Simulation summary

ZnO in Pnma, (100) surface, 14.2 Å film | r²SCAN | electron affinity χ: 4.6 eV [measured: ZnO (P63mc): electron affinity = 4.5 eV]
Sc2NiPtPd2ZnCd in I212121 | MACE-MPA-0 (machine-learned potential) | modulus of rigidity (Hill average): 39.59 GPa | VRH-averaged elastic modulus E: 107.0 GPa | highest phonon frequency at q = 0 for the cell used in the calculation: 236.1 cm⁻¹ | mixing enthalpy with respect to P-4m2 Sc2Pt2Pd2ZnCd and P-4m2 Sc2Ni2Pd2ZnCd: 4.227 meV atom⁻¹ | Poisson's ratio (Voigt–Reuss–Hill average): 0.352 | longitudinal sound speed in the polycrystalline material: 4.315 km/s
Pt7SbS8 in C2, near pair | HSE06 (remark: doubtful: it includes the strain energy of another functional's geometry) | defect pairing energy (negative when pairing is favourable): -1.720 eV
Cu2SiSeTe2 in Cmc21 | BEEF-vdW (remark: doubtful: it includes the strain energy of another functional's geometry) | formation energy from the elements: -0.1 eV per atom
YZrAs in I4/mmm, neutral Y self-interstitial, 30-atom supercell | r²SCAN | density of states N(E) averaged over approximately E_F ± 0.4 eV: 0.689 states/eV per atom
Tl5In3C6 in Pm | PET-MAD-S 1.6 (machine-learned potential) | modulus of rigidity (Hill average): 40.38 GPa | VRH-averaged elastic modulus E: 104.0 GPa | highest phonon frequency at q = 0 for the cell used in the calculation: 601.2 cm⁻¹ | Poisson's ratio (Voigt–Reuss–Hill average): 0.288 | longitudinal sound speed in the polycrystalline material: 3.833 km/s | speed of sound (shear waves, polycrystal): 2.092 km/s
Ba2Sr2Cu in P4/mmm, neutral Cu vacancy, 30-atom supercell | PBEsol | density of states N(E) averaged over approximately E_F ± 0.4 eV: 1.191 states/eV per atom
In3Ga5Se5S3 in P3m1 | r2SCAN+D3(BJ) | lattice parameter along the a axis: 3.792 Å | unit-cell parameter c: 32.36 Å
SrCa2Al in P4/mmm | LDA | lowest zone-center optical phonon frequency (negative if imaginary): 71.26 cm⁻¹
GeSi3C3Sn in P1 | HSE06 | density of states N(E) averaged over approximately E_F ± 0.4 eV: 0.096 states/eV per atom
BaSnO3 in P4/mmm, neutral O vacancy (site 1 of 2), -3% biaxial (001) strain, 30-atom supercell, elemental reference states | MACE-MPA-0 (machine-learned potential) | formation energy: 3.6 eV
Zn3S2Se in Cmc21, (110) surface, 11.3 Å film | PBEsol | ionization potential (IP): 6.0 eV
V2Sn in I4/mmm, (1 0 0) surface, 4.8-Å-thick slab | MACE-MPA-0 (machine-learned potential) | γ_surf: 1.8 J m⁻²
KLaGeS4 in P21, neutral Ge antisite on the S site (site 3 of 4), vs. pure elements, 28 atoms/cell | LAK (remark: doubtful: it includes the strain energy of another functional's geometry) | formation energy: 4.2 eV
NiAuSn4 in P4/mmm, (1 0 1) surface, 7.4-Å-thick slab | PBEsol | vacuum work function: 4.2 eV
IrB3 in P-6m2, neutral Ir vacancy, 72-atom supercell, Ir-rich conditions | vdW-DF-cx (remark: doubtful: it includes the strain energy of another functional's geometry) | formation energy: 0.3 eV
In4GeS3 in I4/mmm | HISS | theoretical band-gap energy: 0.0 eV
Pd7InBi2Te2 in I4/mmm | PBEsol | density of states N(E) averaged over approximately E_F ± 0.4 eV: 0.406 states/eV per atom
HfCuSi2, film, in (100) orientation,, t ≈ 7 Å, outermost Cu atoms replaced with Ni | r²SCAN | density of states N(E) averaged over approximately E_F ± 0.2 eV: 0.452 states/eV per atom
Rb4KI5 in I4/mmm | HSEsol | theoretical minimum vertical band gap: 4.651 eV
Bi3Sb3S2Te7 in P1, sheet, 1 layer | r2SCAN+D4 | electron effective mass: 0.27 m_e
TaW3S2Se6 in Pmm2, Te atom occupying a Se lattice site (site 1 of 3), on 1 of 12 sublattice sites | optB88-vdW | density of states N(E) averaged over approximately E_F ± 0.4 eV: 0.344 states/eV per atom
LaRu2Si2N in I4/mmm | SevenNet-l3i5 (machine-learned potential) | average volume per atom: 17 Å³ per atom
In2GaBSb4 in Pmm2, neutral Ga antisite on the In site, vs. pure elements, 32 atoms/cell | PET-OMat-S (machine-learned potential) | formation energy: -0.2 eV
FeCoPt in I4mm, (1 1 0) surface, 9.5-Å-thick slab | HSE06 | theoretical band-gap energy: 0.0 eV
VSbO5 in C2/c, Sn substituting for Sb, 1 in 4 | HSE06 | theoretical max. energy gap near E_F: 2.713 eV | theoretical occupied-unoccupied gap: 0.274 eV | total spin magnetic moment of the cell: 1 μ_B | maximum local spin moment: 0.388 μ_B
corundum-type Ti2O3, Mg atom occupying a Ti lattice site, on 1 of 16 sublattice sites | PBEsol | substitution energy E_sub: 0.0 eV
CaAg2 in Imma, neutral Ca vacancy, 24-atom supercell, Ag-rich conditions | HSE06 (remark: doubtful: it includes the strain energy of another functional's geometry) | formation energy: 1.5 eV
Hg2Zn3Te5 in Cm, neutral Te self-interstitial, 30-atom supercell | HSE06 | theoretical max. energy gap near E_F: 0.802 eV | theoretical occupied-unoccupied gap: 0.802 eV
Pd9Al2Bi in P4/mmm, neutral Pd vacancy (site 1 of 4), 48-atom supercell | vdW-DF2 | density of states N(E) averaged over approximately E_F ± 0.4 eV: 0.569 states/eV per atom
Al2PAs, (110) film, about 8 Å thick, with N for the outermost As | HSE06 | electron affinity χ: 3.7 eV
Sr2PtCd3Ga4 in P-4m2 | r²SCAN | density ρ: 7.191 g cm⁻³ | nearest-neighbor distance averaged over all atoms: 2.824 Å | Ga–neighbour distance averaged over the 4 closest atoms: 2.674 Å